DFT results

Compound & Space group & System & Functional & Remark & Result & observed \\
\hline
pyrite-type MgTe$_2$ & Pa$\bar{3}$ & temperature: 600, bands: hse06, carriers: holes, doping: 19 & AMSET without the carriers' screening of phonons (r2SCAN's bands fitted to HSE06's, with spin-orbit coupling) & - & mobility of holes at 600 K by AMSET 24 cm²/(V s); mobility of holes at 600 K by AMSET along the second-best axis 24 cm²/(V s); share of polar phonons in the pure crystal's scattering of holes at 600 K 95 %; rate at which polar phonons scatter holes in the pure crystal at 600 K 105.3 per ps; mobility with 10¹⁹ holes per cm³ at 600 K by AMSET 20 cm²/(V s); conductivity with 10¹⁹ holes per cm³ at 600 K by AMSET 31 S/cm & - \\
Na$_2$NiTiO$_4$ & C2/c & - & r2SCAN+U & - & largest atomic moment 1.68 μB; magnetisation 0.00 T; lead of parallel spins over the best other order -2 meV per magnetic atom & - \\
BaZn$_2$As$_2$ & Pnma & (103) facet & r2SCAN+rVV10 & may be polar & surface energy 0.91 J/m2 & - \\
ordered Sr$_{0.75}$Ca$_{0.25}$HfO$_3$ & Pm & - & HSE06 with spin-orbit coupling & - & linear coefficient of the valence edge's spin splitting in HSE06 0.11 eV Å; Rashba coefficient of the conduction edge in HSE06 0.07 eV Å; overall share of the conduction edge's spins on one axis in HSE06 53 %; excess of the least direct gap over the band gap with spin-orbit coupling in HSE06 0.00 eV; overall share of the valence edge's spins on one axis in HSE06 92 %; valley splitting of the valence edge in HSE06 0.000 meV & - \\
FeSi-type MnSi & - & - & r²SCAN & - & largest atomic moment 2.19 μB; magnetisation 1.00 T; size of the spin polarisation at Fermi level 67 %; lead of parallel spins over the best other order 59 meV per magnetic atom & ordered moment 0.4 μB (B20, for Mn, approximate, low-temperature helical phase), saturation magnetisation 0.188 T (field-induced saturation, low temperature) \\
BaLaThCu$_3$Bi$_3$Sb & Cc & - & r2SCAN+rVV10 & - & volume 25.5 Å³/atom & - \\
Sc$_3$CoGa$_{11}$ & P4/mmm & spin-orbit: if heavy & r²SCAN & - & phonon-limited resistivity at 300 K along the best direction 14.82 μΩ cm; ratio of the highest to the lowest resistivity by direction 3.38; phonon-limited resistivity at 77 K by Ziman's formula in r2SCAN, with any correction for spin-orbit coupling 2.88 μΩ cm; rise of the phonon-limited resistivity with temperature at 300 K in r2SCAN, with any correction for spin-orbit coupling 0.366 % per K; Drude lifetime of the electrons at 300 K in r2SCAN, with any correction for spin-orbit coupling 10.5 fs; plasma energy in r2SCAN, with any correction for spin-orbit coupling 4.90 eV & - \\
MgRhIn & P4$_2$/mmc & (201) facet & r²SCAN & - & surface energy 1.33 J/m2 & - \\
SmAuBi$_2$ & P4/nmm & - & PBEsol & - & density 12.36 g/cm³; states at Fermi level 0.34 per eV per atom & - \\
Ta$_2$V$_4$O$_9$ & P321 & - & r2SCAN+U & - & bulk modulus 172 GPa & - \\
K$_2$HgCl$_4$ & Cmmm & - & r2SCAN+rVV10 & - & shear modulus 8 GPa; Young's modulus 20 GPa & - \\
TlBiHf$_2$(BO$_3$)$_4$ & P$\bar{1}$ & - & HSE06 & - & computed least direct gap 4.53 eV; computed band gap with spin-orbit coupling 3.32 eV & - \\
Mg2CdAs2 & P3m1 & - & r2SCAN+rVV10 & - & density 4.81 g/cm³; energy above competing phases 19 meV/atom; cohesive energy 2.77 eV/atom & - \\
LaCr$_3$O$_6$ & Pnma & - & r2SCAN+U & - & largest atomic moment 2.44 μB; magnetisation 0.00 T; lead of parallel spins over the best other order -29 meV per magnetic atom & - \\
MgGaAlSiN4 & Pc & - & r2SCAN+rVV10 & - & volume 10.7 Å³/atom & - \\
La$_2$Bi$_{12}$O$_{14}$(TeO$_3$)$_4$TeSe$_2$ & Fmm2 & - & HSE06 & - & computed least direct gap 1.76 eV & - \\